Calculated properties

HSE06 gives Ga-site In (In_Ga) in zinc-blende GaP a distance from the In atom to its nearest neighbour, P (charge 0) of 2.47 Å and a displacement of the In atom from the lattice site (charge 0) of 0.02 Å.